## tetragonal Ru₂Pd₄NiPtGe₄ in I-42m
SevenNet-l3i5 (machine-learned potential) results
ΔE_f: -0.34 eV per atom